BaSr2Si3O9 (space group R3m) | optB86b-vdW (remark: doubtful: it includes the strain energy of another functional's geometry) | alloy formation enthalpy from the R3̄m parent compounds BaSiO₃ and SrSiO₃ 11.31 meV atom⁻¹